Sc4PdCo3 in R-3m by MACE-MPA-0 (machine-learned potential) -> elastic constant C44 57.49 GPa, Poisson's ratio (Hill average) 0.313, longitudinal speed of sound in a polycrystal 5.547 km/s, transverse speed of sound in a polycrystal 2.895 km/s, elastic Debye temperature 383.4 K